Calculated properties

## amorphous HfO2 surface model (OH coverage = 6.7 nm⁻²), band of the O-H stretch of weakly hydrogen-bonded OH bonded to two Hf (one mode per cell) at the reacting site after the step O-H* + SiMe3(NMe2) → O-SiMe3* + HNMe2, 1.2 nm² cell
DFT-PBEsol results
remark: not checked against measurements; one small patch, and a learned potential made the glass; the product may have lower forms; rough, from few k-points
infrared intensity (per cell, summed over both in-plane directions): 67 km/mol

## OH-terminated α-cristobalite SiO2(101) with 4.9 single Si-OH groups per nm², band of the bend of OH bonded to Si (the highest in wavenumber of 4 such; one mode per cell) at the reacting site after the step O-H* + Si(nPr)(OMe)3 → O-Si(nPr)(OMe)2* + MeOH, 1.6 nm² cell
DFT-PBEsol results
remark: not checked against measurements; the product may have lower forms; rough, from few k-points
infrared intensity (per cell, summed over both in-plane directions): 35 km/mol

## otherwise H-terminated Si(110), band of the scissor of SiH2 bonded to Cl and Ge (one mode per cell) at the reacting site after the step SiH2Cl2(g) → SiH2Cl* + Cl* (at two bonded surface atoms (bare Si and bare Ge)), 1.3 nm² cell
rev-vdW-DF2 results
remark: not checked against measurements; the product may have lower forms
infrared intensity (per cell, field normal to the surface): 6.2 km/mol

## amorphous InGaZnO4 surface model (OH coverage = 6.9 nm⁻²), band of the bend of OH bonded to Ga and Hf (the lower in wavenumber of 2 such; one mode per cell) at the reacting site after the step O-H* + HfCl4 → O-HfCl3* + HCl, 1.2 nm² cell
DFT-PBEsol results
remark: not checked against measurements; one small patch, and a learned potential made the glass; the product may have lower forms
infrared intensity (per cell, field normal to the surface): 4.0 km/mol

## NH2/NH-terminated β-Si3N4(10-10) (4.5 NH2 nm⁻², 4.5 NH nm⁻²), band of the scissor of NH2 bonded to Si (one mode per cell) at the reacting site after the step N-H* + SiMe3(NMe2) → N-SiMe3* + HNMe2, 1.3 nm² cell
DFT-PBEsol results
remark: not checked against measurements; the product may have lower forms; rough, from few k-points
infrared intensity (per cell, summed over both in-plane directions): 8.0 km/mol